* In5As3Sb2 (C2/m), (001) surface plane, 13.1 Å thick film: r2SCAN density of states within about 0.2 eV of the Fermi energy 0.387 states/eV per atom
* lutetium bismuth oxide (Lu2BiO2) (I4/mmm), (101) surface plane, 10.9 Å thick film: HSEsol (remark: doubtful) density of states within about 0.2 eV of the Fermi energy 0.074 states/eV per atom
* HfV2SnS8 (Pm), sheet, 2 layers: rev-vdW-DF2 density of states within about 0.2 eV of the Fermi energy 0.452 states/eV per atom, spin polarisation near the Fermi level 75.62 %, max. atomic spin moment m_s 1.035 μ_B
* intermetallic NiSnBi (R-3m), (11-20) surface plane, 6.4 Å thick film: HSE06 (remark: doubtful) density of states within about 0.2 eV of the Fermi energy 0.402 states/eV per atom
* intermetallic CaAg4Zn2 (I4/mmm), (100) surface plane, 10.4 Å thick film: HSE06 (remark: doubtful) density of states within about 0.2 eV of the Fermi energy 0.369 states/eV per atom
* Sc2Ru3Al (Cmmm), (100) surface, 4.3 Å film: rev-vdW-DF2 density of states within about 0.2 eV of the Fermi energy 1.335 states/eV per atom
* intermetallic Ca6ZnAl (I4/mmm), (100) surface plane, 5.3 Å thick film: WC (remark: doubtful) density of states within about 0.2 eV of the Fermi energy 0.986 states/eV per atom
* intermetallic ScZr2In3 (Cmmm): r2SCAN density of states within about 0.2 eV of the Fermi energy 0.732 states/eV per atom
* intermetallic Hf3ZrRh2 (P4/mmm), (110) surface plane, 6.9 Å thick film: r2SCAN density of states within about 0.2 eV of the Fermi energy 0.795 states/eV per atom
* lanthanum molybdenum carbide (La2Mo2C3) (C2/m), (010) surface plane, 8.6 Å thick film: r2SCAN density of states within about 0.2 eV of the Fermi energy 0.467 states/eV per atom
* Ti3VC2N2 (Cm), (010) surface plane, 7.4 Å thick film: r2SCAN+D3(BJ)-ATM density of states within about 0.2 eV of the Fermi energy 0.439 states/eV per atom
* intermetallic CaMgCu (P-62m), (10-10) surface plane, 13.0 Å thick film: HSE06 (remark: doubtful) density of states within about 0.2 eV of the Fermi energy 0.537 states/eV per atom
* intermetallic ScAg2Zn (P4mm): PBEsol density of states within about 0.2 eV of the Fermi energy 0.665 states/eV per atom, avg. Fermi velocity v_F 3.772 10⁵ m/s, modulus of rigidity (Hill average) 31.07 GPa, isotropic Young's modulus in the Voigt–Reuss–Hill (VRH) scheme 84.38 GPa, single-crystal elastic constant C11 110.3 GPa, single-crystal elastic constant C12 95.29 GPa
* intermetallic TaMn4Al3 (P4/mmm), (110) surface plane, 8.5 Å thick film: HSE06 density of states within about 0.2 eV of the Fermi energy 0.405 states/eV per atom, spin polarisation near the Fermi level -30.03 %, max. atomic spin moment m_s 4.083 μ_B
* intermetallic Y3Ni2AuIn3 (P-62m): HISS density of states within about 0.2 eV of the Fermi energy 0.445 states/eV per atom
* intermetallic Pd8AuSn6 (R-3), (0001) surface plane, 10.9 Å thick film: HSE12s (remark: doubtful) density of states within about 0.2 eV of the Fermi energy 0.334 states/eV per atom